First-principles data

Compound  Symmetry  lab value  Functional  Result
pyrite-type MgF₂  -  MgF2 (P42/mnm): thermal conductivity 14.6 W/(m K) (Kodak Irtran 1)  Boltzmann equation in r2SCAN  relative coherence contribution to the lattice thermal conductivity at 300 K (BTE, r2SCAN) 9.00 %; lattice thermal conductivity anisotropy ratio κ_max/κ_min at 300 K (BTE, r2SCAN) 1.00; κ_lat along the lowest-conductivity axis (T = 300 K, BTE, r²SCAN) 9.76 W/m-K; average phonon linewidth-to-frequency ratio at 300 K from the Boltzmann transport equation with r2SCAN 1.70 %; directionally averaged lattice contribution to the thermal conductivity at 300 K (DFT, r2SCAN) 9.8 W/m-K
Li₃Be₃As₂P  Cmme  -  Boltzmann equation in r2SCAN  relative coherence contribution to the lattice thermal conductivity at 300 K (BTE, r2SCAN) 7.87 %; maximum-to-minimum directional phonon thermal conductivity ratio at 300 K from the r²SCAN functional 2; lattice thermal conductivity along the least conductive direction at 300 K (r2SCAN) 3.00 W/m-K; r2SCAN average phonon linewidth-to-frequency ratio at 300 K 3.2 %; BTE-calculated mean phonon thermal conductivity κ_ph at 300 K using the r²SCAN functional 4.51 W/m-K